Computed values

Crystal & Symmetry & Functional & Formation energy [eV/atom] \\
\hline
V4C2N & P6_3/mmc, hexagonal & r2SCAN & -0.74 \\
CrNbSi & P-62m, hexagonal & r2SCAN & -0.46 \\
BeOs2B2 & Immm, orthorhombic & r2SCAN & -0.05 \\
Al3CuNi & P2_1/m, monoclinic & r2SCAN & -0.45 \\